## wurtzite gallium mononitride, Ca_Ga defect, charge state +1, S = 1, approximately Cs symmetry
HSE06 results
combined contribution of all calcium atoms to the net spin magnetisation: 0.09 electrons
combined contribution of all gallium atoms to the net spin magnetisation: -0.05 electrons
combined contribution of all nitrogen atoms to the net spin magnetisation: 1.96 electrons